DFT (PBE) run on YCu2BS4 (Ama2) finished: formation energy = -0.8 eV per atom
r2SCAN meta-GGA run on KBC7 (R-3m, rhombohedral) finished: formation energy = -0.1 eV per atom
DFT (PBE) run on cesium mercury iodide (Cs2HgI4) (P2_1/m, monoclinic) finished: formation energy = -1.1 eV per atom
DFT (PBE) run on potassium tantalum fluoride (KTaF6) (Cmcm, orthorhombic) finished: formation energy = -3.3 eV per atom